{"formula": "SiI4/RuSi(110) (CsCl-type, Ru/Si-terminated)", "xc": "optB88-vdW//rev-vdW-DF2", "remark": "the same calculation in rev-vdW-DF2 missed its lab check on binding energies; a pose with a barely broken bond is lower; some starts fell apart, so it may be short-lived", "harmonic free energy of adsorption at 10 Pa (200 °C) [eV]": -0.04, "harmonic free energy of adsorption at 10 Pa (300 °C) [eV]": 0.22, "harmonic free energy of adsorption at 10 Pa (400 °C) [eV]": 0.47}